Computed values

According to HSE06 on r2SCAN+rVV10 geometries, antipolar orthorhombic (Pbca) ZrO$_{2}$ doped with 6.25 cat.% La, charge-compensated by oxygen vacancies on 1.56% of the O sites (clamped to the polar phase's (111) plane at +2% biaxial strain, in its own lowest orientation, one quasi-random Zr30La2O63 cell) (remark: not checked against measurements) has a HOMO offset relative to the polar Pca2_1 film, with levels aligned at the anions of -0.06 eV and a CBO with respect to the polar Pca21 film, aligned at the anions of 0.26 eV.